First-principles data

compound	symmetry	case	method	result
ZrW₃O₈	No. 1	-	DFT (PBE)	formation energy -2.0 eV/atom
TaMoN2	P-3m1	neutral Mo vacancy, 36-atom cell, from the pure elements	PET-OMat-S (machine-learned potential)	formation energy 1.1 eV